compound & symmetry & functional & DOS near EF (about ±0.4 eV) [states/eV per atom] & spin polarization near the Fermi level [%] & largest local magnetic moment (spin contribution) [μB] \\
\hline
ScFeCo2Sb2 & Pmn21 & DFT (PBEsol) & 0.506 & 40.05 & 2.696 \\